First-principles data

Q: What does r²SCAN give for orthorhombic FeNi₅ (space group Cmmm) (+4.5% uniaxial deformation along [001], cell otherwise fixed)?
A: The density of states within about 0.2 eV of the Fermi level is 0.718 states/eV per atom, the spin polarisation near the Fermi level is -58.84 % and the largest spin moment on one atom is 3.143 μB.

Task: estimate the PBEsol result for monoclinic SrTa₂V₂O₁₁ (space group Cm).
Answer: mean electron mass 1.00 m_e

Task: estimate the SCAN+rVV10 result for cubic Pd₃Zn (space group Fm-3m).
Answer: volume 14.4 Å³/atom

Q: What does r²SCAN give for Ta3Cr3C2N4 (space group P3m1)?
A: The volume is 10.0 Å³/atom.

Task: estimate the PBEsol result for Co2AgSb4 (space group R-3m) (remark: without LO-TO splitting).
Answer: top optical phonon 210 cm-1

Q: What does HSE06 give for Ag3TaSSe3 (space group R3m) (-2% biaxial strain in the (11-20) plane)?
A: The volume is 29.9 Å³/atom.

Q: What does r²SCAN give for orthorhombic InGa₃Al₂N₆ (space group C222) (biaxially strained by -2% in the (001) plane)?
A: The lowest optical phonon at the zone centre (negative if imaginary) is 152.8 cm⁻¹, the mean electronic relative permittivity is 5.239 and the long-wavelength refractive index (mean over directions) is 2.289.

Task: estimate the HSE06 result for Sc2FeGa4Sn2 (space group I4/mmm) (+1.5% biaxial strain in the (001) plane, other dimensions held) (remark: doubtful).
Answer: density of states within about 0.2 eV of the Fermi level 0.208 states/eV per atom